hybrid DFT (HSE06) run on LiAg2PO4 [Pmn2_1] finished: computed minimum direct band gap = 2.90 eV, density = 5.20 g cm⁻³, energy relative to competing phases = 16 meV atom⁻¹
hybrid DFT (HSE06) run on TlSn2Br5 [I4/mcm] finished: computed minimum direct band gap = 3.20 eV
hybrid DFT (HSE06) run on HgZn2Se3 [Cc] finished: computed minimum direct band gap = 1.39 eV, computed E_gap with SO coupling = 1.26 eV
hybrid DFT (HSE06) run on Se2S [C2] finished: computed minimum direct band gap = 2.25 eV
DFT (r2SCAN) run on SrTiPd2Sb2 [I-42d] finished: computed minimum direct band gap = 0.64 eV
hybrid DFT (HSE06) run on Li6VSe4Br3 [R3] finished: computed minimum direct band gap = 2.65 eV
hybrid DFT (HSE06) run on Zn2AlTaN4 [I-4] finished: computed minimum direct band gap = 4.61 eV, density = 6.81 g cm⁻³, energy relative to competing phases = 5 meV atom⁻¹
hybrid DFT (HSE06) run on Ba2Pb2Ti3O10 [Fmm2] finished: computed minimum direct band gap = 3.83 eV, computed E_gap with SO coupling = 3.58 eV